DFT-r2SCAN gives the 119Sn Mössbauer spectrum of Sn4SbAs5 (space group I4/mmm) a site-averaged isomer shift δ_IS (CaSnO3 or SnO2 reference) of 2.56 mm/s.
DFT-r2SCAN predicts that 119Sn Mössbauer spectroscopy of AuSnF (space group C2) has a site-averaged isomer shift δ_IS (CaSnO3 or SnO2 reference) of 2.59 mm/s.
DFT-r2SCAN predicts that the 119Sn Mössbauer spectrum of Sr2Pd4PtSn3 (space group P-4m2) has a site-averaged isomer shift δ_IS (CaSnO3 or SnO2 reference) of 1.86 mm/s.
DFT-r2SCAN gives the 119Sn Mössbauer spectrum of Sr6Pt11Sn12 (space group Ibam) a site-averaged isomer shift δ_IS (CaSnO3 or SnO2 reference) of 1.79 mm/s.